First-principles data

DFT-PBE predicts that a PdNi(10-11) slab (R-3m, No. 166) (7.0 Å thick film) has a workfunction of 4.93 eV.
MS2 predicts that the (010) surface of Li2MnO2F (Cc) (13.1 Å film) (remark: doubtful: it includes the strain energy of another functional's geometry) has a specific surface energy of 1.29 J m⁻².
DFT-PBE gives Mg14AlBi (P-6m2, No. 187) a unit-cell edge length a of 6.433 Å and a unit-cell parameter c of 10.22 Å.
DFT-PBE predicts that the (001) surface of RuRh (C2/m) (13.8 Å film) has a specific surface energy of 2.50 J m⁻².